Calculated properties

* rhombohedral AgCo3Ru (R3m, #160), at 8 GPa: GGA-PBEsol density of states within about 0.2 eV of the Fermi energy 1.137 states/eV per atom, spin polarization around the Fermi energy -33.58 %, highest spin moment of any atom 1.659 Bohr magnetons
* tetragonal Au4NbMg3 (P4/mmm, #123): HISS density of states within about 0.2 eV of the Fermi energy 0.340 states/eV per atom
* AuAsSe (P21/m), at 1.5 GPa: HSE (remark: doubtful) density of states within about 0.2 eV of the Fermi energy 0.333 states/eV per atom
* trigonal LaMg2As2 (P-3m1, #164): LDA (VWN) density of states within about 0.2 eV of the Fermi energy 0.399 states/eV per atom